Computed values

PET-MAD-S 1.6 (machine-learned potential) run on trigonal intermetallic Pt₃CuAl₂ (P3m1), ε_biax = +2.4% in the (0001) plane finished: E_strain = 14.20 meV per atom, average in-plane normal stress (+ tensile, − compressive) = 6.131 GPa
r²SCAN+D3(BJ)-ATM run on titanium dioxide-II (Pbcn), [001], [100] shear strain component = +5.4% finished: E_strain = 12.14 meV per atom, shear stress σ_s = 7.059 GPa
PET-MAD-S 1.6 (machine-learned potential) run on orthorhombic strontium cadmium antimonide (Sr₂CdSb₂) (Cmc2₁), uniaxial strain ∥ [001]: +1% finished: E_strain = 0.248 meV per atom, stress along the uniaxial loading direction (positive for tension) = 0.242 GPa
PET-MAD-S 1.6 (machine-learned potential) run on InGaO3 (R3c), +0.75% biaxial strain in the (0001) plane finished: E_strain = 1.590 meV per atom, average in-plane normal stress (+ tensile, − compressive) = 3.084 GPa
MACE-MPA-0 (machine-learned potential) run on orthorhombic In₅P₄Sb (Imm2), ε_biax = -1.2% in the (100) plane finished: E_strain = 2.660 meV per atom, average in-plane normal stress (+ tensile, − compressive) = -1.267 GPa
r²SCAN+rVV10 run on monoclinic InMoO₄F (C2/m), uniaxial strain ∥ [001]: +3% (remark: doubtful: it relaxed to a cell whose proportions differ from the given one's by over 8%) finished: E_strain = 0.319 meV per atom, stress along the uniaxial loading direction (positive for tension) = 0.217 GPa
r²SCAN+D3(BJ)-ATM run on tetragonal Li₂RaGeSe₄ (I-42m), ε_biax = +1.6% in the (001) plane finished: E_strain = 2.852 meV per atom, average in-plane normal stress (+ tensile, − compressive) = 1.069 GPa
DFT-r2SCAN run on LaCoPoO6 (P312), +4.5% biaxial strain in the (0001) plane finished: E_strain = 42.89 meV per atom, average in-plane normal stress (+ tensile, − compressive) = 10.90 GPa